Relaxed structures from a DFT study of the gas-phase protolysis Mo(CH2CHCH2)4 + HCl → Mo(CH2CHCH2)3Cl + CH3CHCH2

They can include metastable forms and fragments. Learned potentials proposed many of the starting structures.

An intermediate (12 C, 1 Cl, 21 H and 1 Mo atoms, singlet), relaxed in ωB97X-D3(BJ):
35
pbc="F F F"
Mo -0.116 -0.014 -0.121
C -0.807 -0.465 -2.229
H -0.516 0.317 -2.928
H -0.593 -1.476 -2.589
C -1.956 -0.323 -1.414
H -2.546 -1.199 -1.146
C -2.222 0.86 -0.713
H -2.008 1.84 -1.137
H -3.045 0.829 0.005
C 1.17 0.407 2.075
H 2.193 0.751 2.265
H 0.796 -0.152 2.941
C 0.281 1.495 1.598
H 0.756 2.413 1.25
C -1.088 1.461 1.658
H -1.629 0.735 2.264
H -1.649 2.335 1.324
C 1.902 -0.1 -1.33
H 2.712 -0.649 -0.832
H 1.63 -0.408 -2.339
C 1.647 1.202 -0.875
H 2.266 1.555 -0.045
C 0.473 1.908 -1.235
H 0.114 1.887 -2.265
H 0.285 2.864 -0.736
C 0.655 -2.201 -0.17
H 0.928 -2.662 -1.122
H 1.495 -2.149 0.548
C -0.694 -2.222 0.204
H -1.416 -2.638 -0.502
C -1.161 -1.459 1.299
H -0.587 -1.455 2.229
H -2.245 -1.389 1.435
Cl 3.533 -1.503 1.33
H 1.439 -0.396 1.305
